First-principles data

Y2ZrPd3Al3 (Amm2, no. 38); r²SCAN; shortest Pd–Al bond length 2.57 Å; shortest Zr–Pd bond length 2.82 Å; shortest Y–Pd bond length 2.92 Å
Sc2ZrIn (I-4m2, no. 119); r²SCAN; net magnetic moment μ 0.0 μB per atom
Cu4Au5Ge (P4/mmm); r²SCAN; V/N 15 Å^3/atom
La3O4Br (Cmcm, no. 63); r2SCAN + SOC; spin splitting of the valence band 0.00 meV; valence-band spin-splitting coefficient α 0.00 eV Å; conduction-band spin splitting Δc 0.00 meV; k-linear conduction-band spin-splitting coefficient 0.00 eV Å
BaPu2F8 (P-1, no. 2); r²SCAN; conduction-band effective mass 41.00 m₀
Sc3MgC (P63/mmc, no. 194); r²SCAN; shortest Sc–C bond length 2.24 Å; shortest Sc–Mg bond length 3.27 Å
C6H24F6N2O2Sn (C2/m, no. 12); r2SCAN+rVV10; electric field gradient (EFG) Vzz at nitrogen nuclei -3.23 ×10²¹ V/m²; (Vxx − Vyy)/Vzz at the N site 0.07; absolute value of eQV_zz/h at the nitrogen nucleus 1.60 MHz; highest ν_NQR(N) 1.22 MHz; electric field gradient (EFG) Vzz at tin nuclei -3.12 ×10²¹ V/m²; (Vxx − Vyy)/Vzz at the Sn site 0.05
Li3CeSc2Te6 (C2/m, no. 12); r2SCAN+rVV10; shortest Li–Te bond length 2.89 Å; shortest Sc–Te bond length 2.95 Å; shortest Ce–Te bond length 3.14 Å
C14H19BrO4 (P21, no. 4); r2SCAN+rVV10; electric field gradient (EFG) Vzz at bromine nuclei 72.0 ×10²¹ V/m²; (Vxx − Vyy)/Vzz at the Br site 0.04; absolute value of eQV_zz/h at the bromine nucleus 537 MHz; highest ν_NQR(Br) 269 MHz
Ca2RhSn2 (C2/m, no. 12); r²SCAN; hyperbolic window width 0.00 eV; mean interband ε″ (800–2500 nm) 21
MnFeCl5 (C2/c, no. 15); HSE; max. abs. magnetic moment per Mn atom (within atomic spheres) 4.40 μB; max. abs. magnetic moment per Fe atom (within atomic spheres) 3.91 μB; max. abs. magnetic moment per Cl atom (within atomic spheres) 0.12 μB
RbKTe (F-43m, no. 216); r2SCAN+rVV10; shortest K–Te bond length 3.60 Å; shortest Rb–Te bond length 3.60 Å